{"formula": "α-quartz SiO2", "case": "defect pair of F incorporated on the O sublattice and F incorporated on the O sublattice, charge +1, spin 1/2, about C1 symmetry, nucleus: F with 2 Si at 1.68 to 1.86 Å, part of the defect, 4.56 Å from the atom with the most spin", "xc": "HSE", "remark": "this charge is never the stable one; in a test radical the isotropic part was over 25% off the all-electron value", "a_iso(¹⁹F) [MHz]": 14.0, "¹⁹F axial hyperfine parameter (A∥ − a_iso)/2 [MHz]": 2.25}